DFT results

| Compound | Space group | Functional | Result |
|---|---|---|---|
| ordered EuMg<sub>0.25</sub>Zn<sub>0.75</sub>Ge | Imm2 | GGA-PBEsol | density of states within about 0.4 eV of the Fermi level 2.201 states/eV per atom; spin polarisation near the Fermi level 91.72 %; largest spin moment on one atom 6.786 μB |
| pyrite-type iridium(IV) sulfide | - | GGA-PBEsol | density of states within about 0.4 eV of the Fermi level 0.669 states/eV per atom; shear modulus (Hill average) 96.00 GPa; Young's modulus (Hill average) 246.2 GPa; elastic constant C11 326.2 GPa; elastic constant C12 119.5 GPa; elastic constant C44 91.39 GPa |
| ordered Al<sub>1.25</sub>Ga<sub>0.75</sub>NAs | Cm | r2SCAN+D4 | density of states within about 0.4 eV of the Fermi level 0.112 states/eV per atom |
| ordered SnS<sub>0.25</sub>Se<sub>1.5</sub>Te<sub>0.25</sub> | P3m1 | BEEF-vdW | density of states within about 0.4 eV of the Fermi level 0.158 states/eV per atom |